Simulation summary

| compound | case | functional | remark | relative contribution of the named vibration to the band [%] |
|---|---|---|---|---|
| α-cristobalite SiO2(101) with 4.9 NH2 per nm² | band of the wag of NH2 bonded to Hf and Si (the lower in wavenumber of 2 such; one mode per cell) at the reacting site after the step N-H* + HfCl4 → N-HfCl3* + HCl, 1.6 nm² cell | r²SCAN+rVV10 | one of several forms of this termination; the product may have lower forms | 72 |
| clean Si(001)-2×1 | band of the twist of SiH2 bonded to C and Ge (mixed with the rock of CH3 bonded to Si; one mode per cell) at the reacting site after the step SiH3CH3(g) → SiH2CH3* + H* (at neighbouring atoms of two dimers in one row (bare Si and bare Ge)), 2.4 nm² cell | r²SCAN+rVV10 | the product may have lower forms | 75 |